Within r2SCAN, La<sub>11</sub>Rh<sub>4</sub>Ga<sub>9</sub> in Cmmm is found to have a magnetic moment per atom of 0.00 μB per atom. Within r2SCAN, ordered Ta<sub>0.25</sub>Nb<sub>0.75</sub> in Fm-3m is found to have a magnetic moment per atom of 0.00 μB per atom. Within r2SCAN, ZrTi<sub>16</sub>Fe<sub>15</sub> in Fm-3m is found to have a magnetic moment per atom of 0.16 μB per atom. HfZr<sub>2</sub>Pt<sub>9</sub> in P4/mmm was studied in r2SCAN, where its magnetic moment per atom equals 0.00 μB per atom. Al4GeC4 in P63mc was studied in HSE06, where its magnetic moment per atom equals 0.00 μB per atom. Within PBEsol, Ca5Ga2N4 in Cmce (remark: the magnetic order is undecided) is found to have a magnetic moment per atom of 0.06 μB per atom. Within PBEsol, V<sub>3</sub>MoC in C2/m is found to have a magnetic moment per atom of 0.00 μB per atom. Ba24HfMo7O48 in P1 was studied in r2SCAN (remark: the magnetic order is undecided), where its magnetic moment per atom equals 0.03 μB per atom. Within r2SCANh, Sr<sub>16</sub>PbY<sub>7</sub>Bi<sub>8</sub>O<sub>48</sub> in P-1 (remark: the magnetic order is undecided) is found to have a magnetic moment per atom of 0.01 μB per atom. BiZn<sub>24</sub>Ga<sub>23</sub>O<sub>24</sub>N<sub>24</sub> in Cm was studied in r2SCAN, where its magnetic moment per atom equals 0.00 μB per atom. YFeW2O8 in P-1 was studied in r2SCAN+U (remark: the magnetic order is undecided), where its magnetic moment per atom equals 0.25 μB per atom. V<sub>15</sub>P<sub>64</sub>S in C2 was studied in r2SCAN, where its magnetic moment per atom equals 0.04 μB per atom. Within HSE06+D3, Sn<sub>2</sub>Te<sub>3</sub> in R-3m is found to have a magnetic moment per atom of 0.00 μB per atom. Within r2SCAN, Dy<sub>2</sub>InTe in P4/mmm (remark: 4f moments left out) is found to have a magnetic moment per atom of 0.00 μB per atom. Ce<sub>2</sub>Ni<sub>3</sub>Ru<sub>3</sub>B<sub>4</sub> in P2/m was studied in r2SCAN, where its magnetic moment per atom equals 0.09 μB per atom. Within r2SCAN+rVV10, KCd<sub>4</sub>Ga<sub>5</sub>S<sub>12</sub> in P1 is found to have a magnetic moment per atom of 0.00 μB per atom. TiFePt<sub>2</sub> in I4/mmm was studied in r2SCAN, where its magnetic moment per atom equals 0.67 μB per atom. Within r2SCAN+rVV10, K2BrCl in R-3m is found to have a magnetic moment per atom of 0.00 μB per atom. Within r2SCAN, Re<sub>3</sub>Fe<sub>13</sub> in Amm2 is found to have a magnetic moment per atom of 1.99 μB per atom. RhInSb in F-43m was studied in r2SCAN+rVV10, where its magnetic moment per atom equals 0.00 μB per atom. ZnNi<sub>2</sub>O<sub>4</sub> in I4<sub>1</sub>/a was studied in r2SCAN+U, where its magnetic moment per atom equals 0.29 μB per atom. GaBr in Cmcm was studied in optB86b-vdW, where its magnetic moment per atom equals 0.00 μB per atom. Within r2SCAN, Pt<sub>2</sub>ZnIn<sub>2</sub> in P-3m1 is found to have a magnetic moment per atom of 0.00 μB per atom. Within r2SCAN, CeHfNi<sub>2</sub> in Amm2 is found to have a magnetic moment per atom of 0.00 μB per atom.